We ran BEEF-vdW on rev-vdW-DF2 geometries on an ordered monolayer of the amine C10H6F17N (R-NH2 → RNH2*, R = 1H,1H,2H,2H-perfluorodecyl) on pristine Cu(100) (Γ = 2.25 molecules nm⁻², 1/cell) (remark: not checked against measurements) and found that its reaction energy per molecule (from the uncoated surface and the gas, negative if favourable) is -1.33 eV and its work function of the uncoated surface is 4.73 eV.
When the reaction NiCp2* → Ni(Cp)* + (Cp)* on Al-terminated Ni2Al3(10-11) is calculated with harmonic transition-state theory on RPBE//rev-vdW-DF2 (remark: DFT didn't follow the whole path; the saddle is mainly another motion than the bond's breaking), the log10 of the forward rate constant in s⁻¹ (200 °C) is -0.3, the log10 of the forward rate constant in s⁻¹ (300 °C) is 2.0, the log10 of the forward rate constant in s⁻¹ (400 °C) is 3.7, the log10 of the backward rate constant in s⁻¹ (300 °C, per site at unit coverages) is -21.5 and the log10 of the reaction probability per collision from the gas (300 °C) is -9.1.
We ran PBEsol on HSE06 geometries on Ga-site W (W_Ga) in IGZO [P2/m, no. 10] (Ga and Zn ordered in rows, charge +2, spin 1/2, about Cs symmetry, nucleus: Zn with 4 O at 1.92 to 2.06 Å, 3.3 Å from the atom with the most spin, mean of 2 alike) (remark: sensitive to the k-mesh) and found that its quadrupole coupling eQVzz/h of ⁶⁷Zn is 14.5 MHz and its net spin on the atom (in its Voronoi cell) is 0.001 electrons.
We ran ωB97M-V/SMD//B3LYP-D4 on the Si–F bond-breaking reaction of Si(OH)₃-F with water in the aqueous phase (+2 explicit H2O, pure H2O, associative, not the lowest path found) (remark: this method missed its lab check) and found that its Gibbs energy barrier at 25 °C (largest rise from the reactants or any minimum reached first) is 83.3 kJ/mol.
When the reactant adduct in the vapor-phase protolysis step Nb(CH₃O)₅ + HCl → Nb(CH₃O)₄Cl + CH₃OH (singlet state) is calculated with ωB97X-D3(BJ), the entropy at 298 K and 1 bar relative to the separated reactants is -136.3 J/(mol K) and the total Hirshfeld charge on the first reactant's atoms is 0.10 e.
When a Ge DB backed by three Ge atoms near the Ge(001)/GeO₂ interface (0.9 Å into the Ge from interface 1, total charge 0, reaction: Ge-Cl + H2O → Ge-OH + HCl) is calculated with HSE06 (remark: one path at one site in one model; not checked against measurements), the energy of the initial state relative to the neutral passivated site alone and H2O in the gas is 0.08 eV and the energy of the transition state relative to the neutral passivated site alone and H2O in the gas is 1.01 eV.
When thermal ALD of W on W(110) from W(CO)6, then H2O2 (doses: 10 Pa for 2 s then 100 Pa for 10 s, with 5 s purges) is calculated with a mean-field microkinetic model on rev-vdW-DF2 (worse than guessing on published processes) (remark: this model missed its lab check; the model has no sink for the precursor's carbon, so any that stays limits growth; saturation is unsure, as dense layers rebuild the surface; no growth of W, with solid W17O47 favoured; that may be false, as this functional puts deposition too far uphill), the net W growth per cycle (100 °C) is 0.11 atoms/nm².
We ran r²SCAN+rVV10 on the reaction O-SiMe3* + Ta(NMe2)5 → O-Ta(NMe2)4* + SiMe3(NMe2) (inhibitor's displacement; following O-H* + SiMe3(NMe2) → O-SiMe3* + HNMe2; the grafted Si is bonded to one O of the surface) on hydroxylated (101) surface of α-cristobalite SiO₂, 4.9 OH nm⁻², all single silanols (1.63 nm² supercell) (remark: not checked against measurements) and found that its adsorption energy before reaction (negative if bound) is -1.02 eV, its reaction energy (from the separated reactants to the separated products) is -0.37 eV, its reaction energy (from the separated reactants to the separated products, at the best site found) is -0.44 eV, its reaction energy (from the separated reactants to the adsorbed products, before desorption) is -0.78 eV and its desorption energy of the gaseous product is 0.41 eV.
We ran LAK on r²SCAN geometries on an In atom (bonded to 6 O at 2.10 to 2.43 Å) in amorphous In-Ga mixed oxide with a molar In-to-Ga ratio of 1:5 (pristine, quenched model 7) (remark: such values missed their lab check, which had only other elements; a learned potential made the glass) and found that its quadrupole coupling C_Q of ¹¹⁵In is 210 MHz.
When Hf(N(CH₃)₂)4 + CH₃ → Hf(CH₃NCH₂)(N(CH₃)₂)3 + CH₄ (gas-phase abstraction) is calculated with r²SCAN-D4//ωB97X-D3(BJ) (remark: the same calculation in ωB97M-V missed its lab check on activation energies), the activation enthalpy at 298 K (from separated reactants, doublet path) is 14.6 kJ/mol.
We ran HSE06 on Ti-site Mo (Mo_Ti) in antiferrodistortive strontium titanate (charge 0, spin 1, about C4h symmetry, nucleus: Ti with 6 O at 1.88 to 1.99 Å, 3.9 Å from the atom with the most spin, mean of 2 alike) (remark: some of the distortion may be the host's own) and found that its net spin on the atom (in its Voronoi cell) is 0.062 electrons, its net p spin on the atom (in its PAW sphere) is 0.001 electrons and its net d spin on the atom (in its PAW sphere) is 0.062 electrons.
When an O atom (bonded to 1 In and 2 Zn at 1.90 to 2.13 Å) in amorphous In-Zn oxide (In:Zn = 1:1) (defect-free, quenched sample 6) is calculated with r²SCAN with semicore states (remark: such values missed their lab check; a learned potential made the glass), the quadrupole coupling C_Q of ¹⁷O is 1.94 MHz.
When the S–N complex (S_N–Nᵢ) in 2H-aluminum nitride (ground-state structure at each charge state q) is calculated with r2SCAN (remark: the pair may not be bound; not checked against measurements), the relaxation volume (charge +1, Fermi level at the valence band top) is 18.3 Å³, the relaxation volume (charge +1, Fermi level at the conduction band bottom) is 25.0 Å³, the slope of the formation energy with tensile biaxial strain in the (001) plane (charge +1, Fermi level at the valence band top) is -322 meV/%, the slope of the formation energy with tensile strain under uniaxial stress along [100] (charge +1, Fermi level at the valence band top, minimum over orientations) is -146 meV/% and the slope of the formation energy with tensile strain under uniaxial stress along [100] (charge +1, Fermi level at the valence band top, maximum over orientations) is -53 meV/%.
We ran PBE0-D3(BJ)/SMD//B3LYP-D4 on the aqueous cleavage of the Si-O bond of Si(CH3)3-OSiH3 (a cluster model of a low-k organosilicate) by HF with acetic acid (3 further explicit waters, etchant at 1 mol/L, its parts already together, direct path with no adduct) (remark: this method missed its lab check) and found that its Gibbs energy of the reactant complex relative to the separated reactants (25 °C) is 21.3 kJ/mol.
When a Zn atom (bonded to 4 O; 3.47 Å from the defect) at an O vacancy holding two H (charge 0; as two H on metals; the missing O was bonded to 3 In and 1 Zn; nearest metals In at 2.0 Å, Zn at 2.3 Å, In at 2.5 Å, In at 2.5 Å and Zn at 2.6 Å) in amorphous In-Ga-Zn oxide (In:Ga:Zn = 2:1:3) is calculated with HSE06 on r²SCAN geometries (remark: such values missed their lab check; a learned potential made the glass), the quadrupole coupling C_Q of ⁶⁷Zn is 25.8 MHz.
We ran PBEsol on the band of the antisymmetric N-H stretch of NH2 bonded to Si (one mode per cell) at the reacting site before the step N-H* + N-Hf(NH2)3* → (N)2Hf(NH2)2* + NH3 (earlier: HfCl4 binds at N-H and loses Cl as HCl, then NH3 replaces the grafted group's Cl with NH2, releasing HCl (three times)) on β-Si3N4(0001) with 6.0 NH2 and 6.0 NH per nm² (1.5 nm² cell) (remark: not checked against measurements; rough, from few k-points) and found that its infrared intensity (per cell, summed over both in-plane directions) is 33 km/mol.
We ran PBEsol ΔSCF on r²SCAN+rVV10 geometries on a surface Hf atom (bonded to 5 O, and to Cl of the adsorbate; 1.6 Å below the adsorbate-free surface's top heavy atom) beside intact adsorbed WCl6 on hydroxylated monoclinic HfO₂(1̄11) surface (2.3 terminal OH/nm², 2.3 bridging OH/nm²) (adsorbate coverage of 0.76 per nm²) (remark: its lab check passed, but had no case like this; at best metastable, as a reacted form is lower; a bond of the surface opens; less sure for a transition metal in a compound) and found that its core-level Hf 4f7/2 binding-energy shift (relative to the substrate's own line) is 0.15 eV.
When the initial intermediate of aqueous acid hydrolysis with H₃O⁺ of the Si-O bond in Si(OH)₃-OSiH₃, a cluster model for SiO₂ (4 further explicit waters, etchant at 1 mol/L, associative path; at this point: adduct) is calculated with B3LYP-D4/C-PCM, the Si-O distance (bond to the leaving group) is 1.702 Å.
We ran PBE0-D3(BJ)/SMD//B3LYP-D4 on the aqueous cleavage of the Si-O bond of Si(OH)3-OSO2OH (a cluster model of SiO2 in sulfuric acid) by H3PO4 with H3O⁺ (3 further explicit waters, etchant at 1 mol/L, its parts already together, associative path) (remark: this method missed its lab check; the change with temperature is unreliable) and found that its log10 of the Eyring rate per bond in s⁻¹ (80 °C, 1 mol/L of preassociated etchant) is 5.7 and its log10 of the Eyring rate per bond in s⁻¹ (160 °C, 1 mol/L of preassociated etchant) is 6.1.
When a Ga atom (with a share of the trapped electrons; neighbours O at 1.96, 2.01 and 2.03 Å; nearest metal Ga at 3.11 Å; 1.55 Å from the defect) at an O vacancy (charge 0; the missing O was bonded to 1 In and 3 Ga; nearest metals Ga at 1.5 Å, Ga at 2.0 Å, Ga at 2.4 Å, In at 2.5 Å and Ga at 3.2 Å) in a-InGaZnO (In:Ga:Zn = 1:4:1) is calculated with r2SCAN (remark: not checked against measurements; a learned potential made the glass; with the core hole its sign may differ), the initial-state Ga 1s binding-energy shift (relative to its element's mean in the defect-free film) is -0.17 eV and the initial-state Ga 1s binding-energy shift (relative to the same atom without the defect) is -0.54 eV.
When the Ti adatom on Si-terminated C54 TiSi2(011) (top atoms shifted to the lowest form found in the cut's own cell, with a the shortest axis and c the longest) is calculated with PBEsol + transition-state theory with r²SCAN vibrations (remark: the same calculation in r2SCAN missed its lab check on pure metals' adatoms; its lowest form is Si vacancy plus Si adatom plus Ti adatom; a lower path may exist; a lower form of the defect may exist; this form of the face wouldn't be stable in equilibrium), the log10 of the defect's own diffusion coefficient in cm²/s at 300 °C (across [-100]) is -14.0, the log10 of the surface mass-transport diffusivity δD in cm³/s at 100 °C (across [-100], stoichiometric crystal) is -33.7, the log10 of the surface mass-transport diffusivity δD in cm³/s at 300 °C (across [-100], stoichiometric crystal) is -25.3 and the log10 of the surface mass-transport diffusivity δD in cm³/s at 400 °C (across [-100], stoichiometric crystal) is -23.0.
When a single N adatom on monolayer MoTe₂ is calculated with PBEsol (remark: not checked against measurements; the adatom is metastable, as it's lower once it enters or rearranges the surface), the adsorption energy from the free atom (negative if bound) is -3.570 eV.
When an O atom (neighbours Ga at 1.83 Å (which has 4 O), Ga at 1.90 Å (5 O), Zn at 2.02 Å (3 O); 3.66 Å from the defect) at an O vacancy holding one H (charge -1; as H on metal; the missing O was bonded to 1 In, 1 Ga and 1 Zn; nearest metals Ga at 1.8 Å, Zn at 2.1 Å, In at 2.6 Å, Zn at 3.0 Å and Ga at 3.2 Å) in amorphous In-Ga-Zn oxide (In:Ga:Zn = 1:2:1) is calculated with LAK ΔSCF on r²SCAN geometries (remark: not checked against measurements; a learned potential made the glass; it may ionize in a larger cell; metals trap two of the electrons, and in HSE06 such forms are almost never as stable as charge +1; without the cell's charged background, about 0.2 eV higher per unit of positive charge), the core-level O 1s binding-energy shift (relative to its element's mean in the defect-free film) is -0.99 eV.
We ran HSE06 on As on Mo's site in free-standing monolayer 2H-MoS2 (remark: not checked against measurements) and found that its formation energy when neutral (from solid As and bcc Mo) is 6.15 eV.
When C-site Os (Os_C) in Ti₂CN [I4₁/amd, no. 141] (alloy with an ordered atomic arrangement) is calculated with PBEsol on r²SCAN geometries (remark: not checked against measurements), the solution energy (against bulk Os and diamond) is 7.88 eV.
When gaseous SO2F2 (name: sulfuryl fluoride) is calculated with binary-encounter-Bethe (BEB) theory on G0W0 levels//ωB97X-D3(BJ) (remark: this method missed its lab check), the peak total electron-impact ionization cross section is 7.22 Å².
We ran r2SCAN on W migration by the vacancy mechanism in RuSi [Pm-3m] (on Si's site, paired with a vacancy of Si) (remark: this method missed its lab check; may not be converged with the cell's size; an upper bound) and found that its activation energy of diffusion at a fixed vacancy concentration is 3.42 eV.
We ran r2SCAN on interstitial Ga diffusion in zinc blende aluminum arsenide (path: the lowest for long-range travel, charge +1) (remark: it may have changed its form; not checked against measurements) and found that its migration barrier at +2% biaxial strain in the (001) plane in the most favourable orientation is 1.220 eV.
When the intermediate in the aqueous cleavage of the Ge-Ge bond of Ge(OGeH3)(GeH3)2-GeH3 (a cluster model of germanium under its native oxide) by HF (3 further explicit waters, etchant at 1 mol/L, direct path with no adduct; at this point: with the bond broken and a new group on the center) is calculated with ωB97M-V/SMD//B3LYP-D4, the intrinsic atomic orbital charge on the central Ge is 0.94 e, the intrinsic atomic orbital charge on the leaving Ge is -0.30 e and the Ge-F Wiberg bond order (new bond) is 0.58.
We ran r2SCAN on an O atom (bonded to 1 Ga and 2 Zn; 3.33 Å from the defect) at an O vacancy holding one H (charge +1; as H on metal; the missing O was bonded to 1 Ga and 3 Zn; nearest metals Zn at 1.9 Å, Zn at 1.9 Å, Ga at 2.0 Å, Zn at 2.4 Å and Zn at 3.7 Å) in amorphous Ga-Zn mixed oxide with a molar Ga-to-Zn ratio of 1:1 (remark: not checked against measurements; a learned potential made the glass; without the cell's charged background, about 0.2 eV higher per unit of positive charge; with the core hole its sign may differ) and found that its initial-state O 1s binding-energy shift (relative to its element's mean in the defect-free film) is 0.01 eV and its initial-state O 1s binding-energy shift (relative to the same atom without the defect) is 0.07 eV.
When interstitial Mo diffusion in 3C-silicon carbide (path: the lowest for long-range travel, charge +1) is calculated with HSE06 (remark: not checked against measurements), the migration barrier is 1.99 eV, the migration volume (positive if pressure raises the barrier) is 0.3 Å³, the slope of the migration barrier with tensile biaxial strain in the (001) plane (minimum over orientations) is -6 meV/%, the slope of the migration barrier with tensile biaxial strain in the (001) plane (maximum over orientations) is -3 meV/%, the slope of the migration barrier with tensile strain under uniaxial stress along [110] (minimum over orientations) is -34 meV/% and the slope of the migration barrier with tensile strain under uniaxial stress along [110] (maximum over orientations) is 30 meV/%.
We ran r²SCAN on HSE06 geometries on Os on Ga's site in zinc-blende GaP [F-43m] (charge 0, spin 1/2, about C3v symmetry, nucleus: P with 1 Os at 2.27 Å and 3 Ga at 2.37 to 2.40 Å, 2.27 Å from the atom with the most spin, mean of 3 alike) (remark: the isotropic part lacks core polarization) and found that its isotropic ³¹P hyperfine coupling a is -20.9 MHz and its axial ³¹P hyperfine coupling b (A∥ = a + 2b) is 5.06 MHz.